Computed values

At the r²SCAN+rVV10 level, the reaction O-TaCl4* + AlHMe2 → O-TaHCl3* + AlMe2Cl (ligand swap with a co-reactant; following O-H* + TaCl5 → O-TaCl4* + HCl; the grafted Ta is bonded to one O and one OH of the surface) on alpha-cristobalite SiO2 (101) surface, single silanol coverage 4.9 /nm² (1.63 nm² supercell) (remark: not checked against measurements) shows a ΔE_rxn from the separated reactants to the separated products of -0.36 eV, a reaction energy ΔE, separated reactants → separated products, at the most favorable site found of -0.44 eV, a ΔE_rxn from the separated reactants to the adsorbed products, prior to desorption of -1.64 eV and a desorption energy of the gaseous product of 1.28 eV.
At the rev-vdW-DF2 level, Ni(tmeda)Cl2(ads) + B(ads) → Ni(tmeda)Cl(ads) + BCl(ads) on Ni(111) (tmeda: tetramethylethylenediamine) (remark: this method puts whole depositions too far uphill) shows a reaction energy with each species adsorbed separately of -1.59 eV.
According to optB88-vdW//rev-vdW-DF2, Zr(C2H5)I3* dissociation to Zr(C2H4)I3* + H* on the (110) face of Al-terminated D0₂₃ (ZrAl3-type) ZrAl3 (remark: this method puts whole depositions too far uphill) has a reaction energy with each species adsorbed separately of -0.03 eV.
According to RPBE//rev-vdW-DF2, SiH3SiHSiH3* dissociation into SiH3SiH* and SiH3* on the Si/Ti-terminated Ti5Si3(0001) surface (remark: not checked against measurements; the program warned about an electronic state) has a reaction energy with each species adsorbed separately of -0.99 eV.
At the rev-vdW-DF2 level, the decomposition of SiH2Cl2* to SiH2Cl* + Cl* over Ni/Si-terminated NiSi(111) in the presence of coadsorbed CO (8.6 nm⁻²) (supercell area of 1.16 nm²) (remark: not checked against measurements; the surface itself rearranges; the layer rearranges into a higher form than its reference, and a lower one may exist) shows a reaction energy with each species adsorbed separately of -0.25 eV.
At the r²SCAN+rVV10 level, the etch step (*N)2(*NH)SiCl + HF(g) + H2O(g) → (*N)2SiClF···*NH2 + H2O(g) (HF adding across the Si-N back bond (to *NH), with H2O as the proton's relay) on (0001) face of beta-Si3N4 carrying 6.0 NH2 and 6.0 NH groups per square nanometer (cell area 1.50 nm²) (remark: not checked against measurements; other bonds change too) shows a ΔE (separated reactants → separated products) of -1.10 eV.
According to rev-vdW-DF2, the reaction Hf(MeCp)2N* → Hf(MeCp)2* + N* on Hf/N-terminated HfN(100) (remark: this method puts whole depositions too far uphill; an adsorbate's ring lies on the surface, and has nearly left its metal) has a reaction energy with each species adsorbed separately of 2.40 eV.
According to RPBE//rev-vdW-DF2, the reaction AlCpI* → Al(Cp)* + I* on Al/Cu-terminated θ-CuAl2(101) (remark: this method puts whole depositions too far uphill) has a reaction energy with each species adsorbed separately of -0.66 eV.